First-principles data

monoclinic La2NiPtO6 (space group #12), spins parallel; PBEsol; net magnetization: 0.20 μB/atom
orthorhombic ZrPdSi (space group #62), +4.5% biaxial strain in the (001) plane; r²SCAN; energy relative to the unstrained structure: 58.32 meV/atom; average in-plane stress (σxx + σyy)/2 (tensile > 0): 11.67 GPa
hexagonal MgLi5 (space group #189); OFR2; density of states within about 0.2 eV of the Fermi energy: 0.440 states/eV per atom
monoclinic PdGeTe3 (space group #12); HSE06; energy at which optical absorption first reaches 10 per micrometre: 1.554 eV; reflectance R at λ = 589 nm: 46.33 %; refractive index at 589 nm: 4.490; optical constant k at λ = 589 nm: 1.823; refractive index at 193 nm: 1.753; optical constant k at λ = 193 nm: 2.057